formula, space group, case, functional, remark, result
tetragonal Th2Si, I4/mcm, -, r²SCAN, -, density 9.99 g/cc; signed distance to the hull of all other phases (positive above) 15 meV atom⁻¹; cohesive energy 6.07 eV atom⁻¹; N(E_F) 0.58 per eV per atom
cubic CoAl(110) on a spinel Mg2GeO4(110) substrate, -, -, r²SCAN+rVV10, -, shortest film–substrate distance 1.98 Å; potential step due to the interface dipole -0.00334 eV
"Fm-3m Cu(111) on P-4m2 HgCdTe2(112) [zincblende (110)], fit 4", -, -, r²SCAN+rVV10, this method failed a lab check: work of separation, ideal work of separation 1.24 J m⁻²
marcasite-type CuSe2(101) on a hexagonal Tb(0001) substrate, -, -, r²SCAN+rVV10, -, ideal work of separation 3.99 J m⁻²; shortest film–substrate distance 2.66 Å; contact potential V_c 1.84 eV
tetragonal WSi2(101) on a zinc-blende AlSb(110) substrate, -, -, r²SCAN+rVV10, this method failed a lab check: work of separation, ideal work of separation 1.45 J m⁻²
interface between TcTi and amorphous Al2O3, -, -, r²SCAN with HSE06 band edges, a learned potential made the glass; doubtful, Schottky barrier height for holes 4.36 eV
HfC/GaSb(110) contact, -, -, r²SCAN with HSE06 band edges, this method failed a lab check: a barrier's change between two contacts on one III–V crystal; this method failed a lab check: a barrier's change between two nitrides or other such compounds on Si or Ge, Schottky barrier height for electrons 0.663 eV; Schottky barrier height for holes -0.125 eV
"hexagonal Tm(0001) on a trigonal Pr2O3(0001) substrate, fit 2", -, -, r²SCAN+rVV10, this method failed a lab check: work of separation, ideal work of separation 1.64 J m⁻²
monolayer MoSe2 supported on TiC(100), -, -, r²SCAN+rVV10, -, unrelaxed W_sep 0.446 J m⁻²; interfacial spacing 3.21 Å; contact work function 4.63 eV; vacuum level shift on adding the 2D layer -0.0633 eV
L10 NbIr(110) on a cubic BaZrO3(110) substrate, -, -, r²SCAN+rVV10, this method failed a lab check: work of separation, ideal work of separation 1.95 J m⁻²
cubic GaAs(110) covered by rhombohedral RbHoO2(10-11), -, -, r²SCAN+rVV10 with HSE06 band edges, 4f levels left out, valence band offset E_v(RbHoO2) − E_v(GaAs) -1.93 eV; conduction band offset E_c(RbHoO2) − E_c(GaAs) 1.83 eV
Bi(0001) on KMgF3(110) (cubic perovskite structure), -, -, r²SCAN+rVV10, -, interfacial separation 2.64 Å
P3121 Te(10-10) on P4/nmm PrOI(001), -, -, r²SCAN+rVV10, -, ideal work of separation 0.194 J m⁻²; shortest film–substrate distance 3.75 Å; potential step due to the interface dipole 0.139 eV
anti-ThCr2Si2-type Gd2BiO2(001) on a scheelite-type SrZnF4(001) substrate, -, -, r²SCAN+rVV10, -, shortest film–substrate distance 2.29 Å; potential step due to the interface dipole -0.403 eV
P-62m CaP(10-10) on Pnma CaZrO3(001), -, -, r²SCAN+rVV10 with HSE06 band edges, -, valence band offset E_v(CaP) − E_v(CaZrO3) 3.87 eV; conduction band offset E_c(CaP) − E_c(CaZrO3) -0.740 eV
Ge/In0.3125Al0.6875As0.25P0.75 on GaAs(110), -, -, HSE06 + spin-orbit coupling, -, valence band offset E_v(Ge) − E_v(In0.3125Al0.6875As0.25P0.75) 1.30 eV; calculated bandgap of Ge 0.711 eV; calculated bandgap of In0.3125Al0.6875As0.25P0.75 2.08 eV
Pmc21 ScAlN2(110) [wurtzite (10-10)] on F-43m BeS(110), -, -, r²SCAN+rVV10 with HSE06 band edges, -, valence band offset E_v(ScAlN2) − E_v(BeS) -0.218 eV; conduction band offset E_c(ScAlN2) − E_c(BeS) -0.0866 eV
trigonal Sc2Ti4O9, P-3c1, -, r²SCAN, the magnetic order is undecided, magnetization M 0.1 μB per atom
R-3m RbTbS2(10-14) on F-43m CdS(110), -, -, r²SCAN+rVV10 with HSE06 band edges, 4f levels left out, valence band offset E_v(RbTbS2) − E_v(CdS) -0.0146 eV; conduction band offset E_c(RbTbS2) − E_c(CdS) 1.00 eV
Sb10Se3, R-3m, -, r²SCAN+rVV10, -, volume 29 Å^3/atom
bcc K(100) contact on tetragonal SmSF(001), -, -, r²SCAN+rVV10 with HSE06 band edges, this method failed a lab check: a barrier's change between two metals on one substrate; 4f levels left out, Schottky barrier height for electrons -0.543 eV; Schottky barrier height for holes 2.58 eV
"junction between In0.25Ga0.75N and GaN, pseudomorphic on GaN(0001)", -, -, HSE06 + spin-orbit coupling, this method failed a lab check: barrier for holes, valence band offset E_v(In0.25Ga0.75N) − E_v(GaN) 0.271 eV
B2 CaCd, -, (211)-oriented surface, r²SCAN, -, vacuum work function 3.0 eV
Er2CuAl3, R-3m, -, r²SCAN, -, formation energy from the elements -0.5 eV atom⁻¹